DFT results

PBEsol on HSE06 geometries predicts that Co on Al's site in wurtzite AlN (space group P63mc) (charge -2, spin 1, about C1 symmetry) has a total spin population on the Al atoms of 0.01 electrons, a total spin population on the Co atoms of 1.83 electrons and a total spin population on the N atoms of 0.16 electrons.